First-principles data

Calculations on the Al vacancy on Al/Y-terminated D019 Al3Y(10-10) (ideal cut, lowest-energy termination) with r2SCAN (remark: not checked against measurements; a lower path may exist; an unusually large prefactor, for which the harmonic approximation is untested) yield a Vineyard attempt frequency (across [001]) of 2100 THz. Calculations on a substrate-free film of 6 cation layers cut parallel to (10-10) from a wurtzite-type ZnO crystal (P63mc) (2×1 supercell, 2 H2O adsorbed on each surface per 34 Å² cell) with r2SCAN+rVV10 (remark: not checked against measurements; sensitive to the arrangement of H; the k-mesh can miss a band edge) yield an electron affinity (from the bulk band edge, mean of both faces) of 4.58 eV. Calculations on the nearest metal to an H on metal at an O vacancy holding two H (charge 0) in amorphous In-Ga-Zn oxide (In:Ga:Zn = 2:1:1) with LAK ΔSCF on r2SCAN geometries (remark: not checked against measurements; a learned potential made the glass; some sites include a lasting rearrangement of the glass) yield a core-level Ga 2p binding-energy shift (relative to its element's mean in the defect-free film, mean over 4 sites where that is Ga) of -0.02 eV, a core-level Ga 2p binding-energy shift (relative to its element's mean in the defect-free film, lowest of 4 sites where that is Ga) of -0.29 eV, a core-level Ga 2p binding-energy shift (relative to its element's mean in the defect-free film, highest of 4 sites where that is Ga) of 0.29 eV, a scatter (1σ) of the core-level Ga 2p binding-energy shift (over 4 sites where that is Ga) of 0.24 eV, a core-level In 3d binding-energy shift (relative to its element's mean in the defect-free film, mean over 5 sites where that is In) of 0.29 eV and a core-level In 3d binding-energy shift (relative to its element's mean in the defect-free film, lowest of 5 sites where that is In) of 0.11 eV. With DD-r2SCAN, we obtain for a Pd dopant on an Al site in alpha-Al2O3 (net spin moment: 1 μB for charge -2, 0 μB for charge -3) (remark: such barriers missed their lab check, and real ones can be far lower) a classical capture barrier from the configuration-coordinate curves (electron capture at charge -2) of 0.03 eV and a Marcus capture barrier (electron capture at charge -2) of 0.04 eV. With DLPNO-CCSD(T)/CBS//B3LYP-D4 plus ωB97M-V/SMD solvation, we obtain for Si–O bond cleavage in Si(OH)3-OSi(OH)3 (a cluster model of SiO2) by HF2⁻ in aqueous solution (1 further explicit water, etchant at 1 mol/L, associative path) (remark: this method missed its lab check; with so few waters the separated reactants lie too high, so the etchant seems too reactive) a Gibbs energy barrier at 25 °C (largest rise from the reactants or any minimum reached first) of 37.0 kJ/mol and a log10 of the Eyring rate per bond in s⁻¹ (25 °C, 1 mol/L of etchant) of 6.3. Calculations on the aqueous conversion of [NiF2(H2O)4] (octahedral, triplet) to [NiF2(H2O)3] (square pyramidal, triplet) (balanced with H2O(l)) with LC-ωPBE-D3(BJ)/SMD//B3LYP-D4 with no outer waters (remark: not checked against measurements) yield a standard Gibbs energy change at 25 °C of 8.2 kJ/mol. With transition-state theory on rev-vdW-DF2//r2SCAN+rVV10, we obtain for the reaction [C4H7O]H* + RuO4 → [C4H7O]ORuO2(OH)* at a full inhibitor layer of butanal (bound by butanal → C4H8O*; 0.9 per nm²) on NH2/NH-terminated amorphous Si3N4 (4.3 NH2/nm², 4.3 NH/nm²) (supercell area 1.16 nm², p_gas = 10 Pa) (remark: not checked against measurements; its edge-sharing tetrahedra may be unusually reactive; one patch of a glass that a learned potential made; the slab has a lower form; with estimated vibrations) a Arrhenius activation energy of the reaction from the adsorbed state (250 °C) of 0.40 eV, a log10 of the rate constant of the reaction from the adsorbed state in s⁻¹ (250 °C) of 8.8, a log10 of the reverse rate constant in s⁻¹ (250 °C) of -2.3 and a log10 of the reaction probability per collision (250 °C) of -1.7. With DD-PBE0 on HSE06 geometries, we obtain for interstitial O next to interstitial O in HfZrO4 in Pc (polar orthorhombic phase, Hf and Zr in alternate (001) planes, charge +1, spin 1/2, about C1 symmetry) (remark: this charge is never the stable one) a net spin on all the Hf atoms of -0.01 electrons, a net spin on all the O atoms of 1.01 electrons and a net spin on all the Zr atoms of -0.01 electrons.